Computed values

According to r²SCAN, a Zn atom (bonded to 4 O; 2.68 Å from the defect) at an O vacancy holding one H (charge -1; as H on metal; the missing O was bonded to 3 In; nearest metals In at 1.6 Å, In at 2.1 Å, In at 2.2 Å, Ga at 2.9 Å and Ga at 3.5 Å) in InGaZnO4 quenched into the amorphous state at 3 K ps⁻¹ (remark: such values missed their lab check; a learned potential made the glass; metals trap two of the electrons, and in HSE06 such forms are almost never as stable as charge +1) has a C_Q (e²qQ/h) of ⁶⁷Zn of -17.9 MHz and a quadrupolar asymmetry of 0.31.